Calculated properties

Task: estimate the GGA-PBEsol result for CaGeK₂S₄Sn in Cm (remark: doubtful: the cell and its end members may not have kept one structure).
Answer: mixing enthalpy with respect to C2/m K₂CaSn₂S₄ and C2/m K₂CaGe₂S₄ 1.433 meV per atom